Calculated properties

orthorhombic LaCrCl3F3 (Fmm2, orthorhombic) was studied in r2SCAN (remark: doubtful: the cell and its end members may not have kept one structure), where its energy of mixing from LaCrF6 and LaCrCl6 in the Fm-3m structure equals -3.098 meV/atom.